Simulation summary

Crystal  Symmetry  Method  Atomic volume [A^3/atom]
CrTaO4  No. 65  DFT-PBE  11